First-principles data

Formula, Case, Method, Remark, "N 1s core ionization energy (relative to the vacuum level of the surface with no adsorbate, calibrated using one experimental peak) [eV]", N 1s binding energy shift relative to the substrate peak [eV]
clean β-Si₃N₄(0001) surface, "N atom (in C6H17N2Si; bonded to 2 C and Si, and to Si of the surface; N-C 1.50 Å, N-Si 2.06 Å, N-surface Si 1.81 Å) of reacted SiMe2(NMe2)2 (split into C6H17N2Si (on N and Si) and H (on N)), adsorption density 0.67 nm⁻²", PBEsol ΔSCF on r²SCAN+rVV10 geometries, "its lab check passed, but had no case like this; the surface is metastable, as it has a lower form; other products may be lower", 405.89, 3.07